Calculations on C34H28CoN4O10 (space group P-1) with r2SCAN+rVV10 yield a shortest Co–O distance of 2.06 Å.
With r2SCAN+rVV10, we obtain for TaV2Se4S2 (space group P3m1) a shortest Ta–S distance of 2.47 Å and a shortest V–Se distance of 2.49 Å.
With r2SCAN, we obtain for Fe7 Si2 Y3 (space group R-3m) a shortest Fe–Si distance of 2.40 Å, a Fe–Fe nearest-neighbor distance of 2.56 Å, a shortest Y–Fe distance of 3.00 Å and a shortest Y–Si distance of 3.00 Å.
With r2SCAN, we obtain for As2 Ru3 Ti2 (space group R3m) a shortest Ru–As distance of 2.52 Å and a shortest Ti–Ru distance of 2.52 Å.
With r2SCAN+rVV10, we obtain for As2 La4 Se1 Si1 (space group P2/m) a shortest La–As distance of 3.05 Å, a shortest La–Si distance of 3.07 Å and a shortest La–Se distance of 3.11 Å.
With r2SCAN, we obtain for Ti3FeIr2Ga2Al (space group Amm2) a shortest Fe–Al distance of 2.44 Å, a shortest Fe–Ga distance of 2.45 Å, a shortest Ir–Al distance of 2.53 Å and a shortest Ti–Fe distance of 2.67 Å.
With r2SCAN, we obtain for Li2 Np1 S6 Sc2 (space group C2/m) a shortest Sc–S distance of 2.58 Å, a shortest Li–S distance of 2.62 Å and a shortest Np–S distance of 2.66 Å.
Calculations on Mo1 Ni8 (space group I4/mmm) with r2SCAN yield a Ni–Ni nearest-neighbor distance of 2.48 Å and a shortest Mo–Ni distance of 2.49 Å.
Calculations on Sc2V4Si5 (space group Ibam) with r2SCAN yield a shortest V–Si distance of 2.41 Å, a Si–Si nearest-neighbor distance of 2.42 Å and a shortest Sc–Si distance of 2.66 Å.
With r2SCAN, we obtain for Zr4Ti3Co2 (space group C2/m) a shortest Ti–Co distance of 2.37 Å, a shortest Zr–Co distance of 2.54 Å and a shortest Zr–Ti distance of 3.03 Å.
With r2SCAN+rVV10, we obtain for Ba1 I8 Sr3 (space group R-3m) a shortest Sr–I distance of 3.28 Å and a shortest Ba–I distance of 3.42 Å.
With r2SCAN+rVV10, we obtain for La3TiSb5 (space group P63/mcm) a shortest Ti–Sb distance of 2.85 Å, a Sb–Sb nearest-neighbor distance of 3.14 Å and a shortest La–Sb distance of 3.21 Å.
With r2SCAN, we obtain for Sc2MgAu (space group P4/mmm) a shortest Sc–Au distance of 2.98 Å and a shortest Sc–Mg distance of 2.98 Å.
With r2SCAN, we obtain for B6 Hf3 Nb2 (space group Cmmm) a B–B nearest-neighbor distance of 1.83 Å, a shortest Nb–B distance of 2.45 Å and a shortest Hf–B distance of 2.47 Å.
Calculations on Al2 Ba2 Ge3 (space group C2/m) with r2SCAN yield a Ge–Ge nearest-neighbor distance of 2.43 Å, a shortest Al–Ge distance of 2.58 Å and a shortest Ba–Ge distance of 3.23 Å.
With r2SCAN, we obtain for Si4 Ti3 Zr2 (space group P21/c) a Si–Si nearest-neighbor distance of 2.41 Å, a shortest Ti–Si distance of 2.51 Å and a shortest Zr–Si distance of 2.72 Å.
With r2SCAN, we obtain for Cd1 Mg1 S2 (space group P3m1) a shortest Cd–S distance of 2.45 Å and a shortest Mg–S distance of 2.48 Å.
Calculations on LaMnSi2 (space group Pnma) with r2SCAN yield a shortest Mn–Si distance of 2.44 Å, a Si–Si nearest-neighbor distance of 2.46 Å and a shortest La–Si distance of 3.10 Å.
Calculations on D022 TiAl3 with r2SCAN yield an Al–Al nearest-neighbor distance of 2.70 Å and a shortest Ti–Al distance of 2.70 Å.
Calculations on ZrTi2Ni2Pd2As4 (space group Pm) with r2SCAN yield a shortest Ni–As distance of 2.30 Å, a shortest Pd–As distance of 2.47 Å, a shortest Ti–As distance of 2.61 Å and a shortest Zr–As distance of 2.66 Å.
Calculations on Fe4 Nb1 Ru1 (space group F-43m) with r2SCAN yield a Fe–Fe nearest-neighbor distance of 2.40 Å, a shortest Fe–Ru distance of 2.82 Å and a shortest Nb–Fe distance of 2.82 Å.
With r2SCAN+rVV10, we obtain for Ba2Sr5Bi3O2 (space group I4/mmm) a shortest Sr–O distance of 2.47 Å, a shortest Sr–Bi distance of 3.43 Å and a shortest Ba–O distance of 3.46 Å.
With r2SCAN, we obtain for Al8 Pt1 Y2 (space group P4/mmm) a shortest Pt–Al distance of 2.55 Å, an Al–Al nearest-neighbor distance of 2.77 Å and a shortest Y–Al distance of 2.99 Å.
Calculations on NbV2Ru (space group Fm-3m) with r2SCAN yield a shortest Nb–V distance of 2.65 Å and a shortest V–Ru distance of 2.65 Å.
Calculations on Cd1 F5 Pu1 (space group C2/c) with r2SCAN+U yield a shortest Cd–F distance of 2.17 Å and a shortest Pu–F distance of 2.23 Å.
With r2SCAN, we obtain for Al3 Au1 Ca3 Ge2 (space group P-62m) a shortest Al–Ge distance of 2.73 Å, a shortest Au–Al distance of 2.75 Å and a shortest Ca–Au distance of 2.99 Å.
With r2SCAN, we obtain for Ba1 Be2 H8 K2 (space group R-3m) a shortest Be–H distance of 1.45 Å, a shortest Ba–H distance of 2.68 Å and a shortest K–H distance of 2.72 Å.
With r2SCAN, we obtain for Ag1 Cu3 O12 Ta4 (space group Im-3) a shortest Ta–O distance of 2.00 Å, a shortest Cu–O distance of 2.10 Å and a shortest Ag–O distance of 2.71 Å.
With r2SCAN, we obtain for K2 Mo2 O7 (space group C2/m) a shortest Mo–O distance of 1.74 Å and a shortest K–O distance of 2.71 Å.
With r2SCAN, we obtain for Mg1 Si1 (space group Cmcm) a Si–Si nearest-neighbor distance of 2.37 Å and a shortest Mg–Si distance of 2.74 Å.
Calculations on half-Heusler ErAuPb with r2SCAN yield a shortest Au–Pb distance of 2.92 Å and a shortest Er–Au distance of 2.92 Å.
With r2SCAN+rVV10, we obtain for Bi1 In2 Te4 (space group I4/m) a shortest In–Te distance of 2.82 Å and a shortest Bi–Te distance of 3.16 Å.